Simulation summary

Q: What does EAM (force field) give for the Zr-Pd-Ag compound ZrPd2Ag in I4/mmm, No. 139?
A: The isotropic shear modulus μ (Hill approximation) is 30.51 GPa, the Young's modulus (Voigt–Reuss–Hill average) is 85.49 GPa, the elastic tensor component C11 is 165.6 GPa, the elastic tensor component C12 is 117.2 GPa, the elastic tensor component C13 is 146.2 GPa and the elastic tensor component C33 is 177.1 GPa.

Task: estimate the PET-MAD-S 1.6 (machine-learned potential) result for In2S2Se in I41md.
Answer: isotropic shear modulus μ (Hill approximation) 11.70 GPa, Young's modulus (Voigt–Reuss–Hill average) 29.26 GPa, elastic tensor component C11 43.72 GPa, elastic tensor component C12 8.76 GPa, elastic tensor component C13 9.44 GPa and elastic tensor component C33 34.01 GPa

Q: What does PET-OMAD-S (machine-learned potential) give for Mg3BeSe4 in P-43m?
A: The isotropic shear modulus μ (Hill approximation) is 20.46 GPa, the Young's modulus (Voigt–Reuss–Hill average) is 54.24 GPa, the highest Γ-point phonon frequency of the simulation cell is 437.4 cm⁻¹, the formation energy referenced to the F-43m phases of MgSe and BeSe is 38.39 meV/atom, the Poisson's ratio (Voigt–Reuss–Hill average) is 0.326 and the polycrystalline longitudinal sound velocity is 4.750 km s⁻¹.

Task: estimate the MACE-MPA-0 (machine-learned potential) result for the Cr-Co compound CrCo5 in P4/mmm, No. 123.
Answer: isotropic shear modulus μ (Hill approximation) 102.1 GPa, Young's modulus (Voigt–Reuss–Hill average) 263.8 GPa, elastic tensor component C11 375.6 GPa, elastic tensor component C12 94.78 GPa, elastic tensor component C13 165.3 GPa and elastic tensor component C33 296.8 GPa